* monoclinic HfO2, Ag_Hf, charge -2, spin 1/2, about C1 symmetry, nucleus: Hf with 7 O at 1.99 to 2.27 Å, 3.7 Å from the atom with the most spin: DD-PBE0 on HSE06 geometries (remark: hardly checked against measurements for such a metal; the isotropic part lacks core polarization) Hf-177 isotropic HFCC 12.8 MHz, dipolar ¹⁷⁷Hf hyperfine coupling constant T (A∥ = a_iso + 2T) 1.19 MHz